First-principles data

A nearest-neighbor Au(Si)–Mn(i) pair in c-Si (-1 charge state, S = 5/2, near-C3v symmetry) was studied in DFT-HSE06 (remark: sensitive to the k-mesh), where its net spin on all the Au atoms equals 0.04 electrons, its net spin on all the Mn atoms equals 4.17 electrons and its net spin on all the Si atoms equals 0.79 electrons.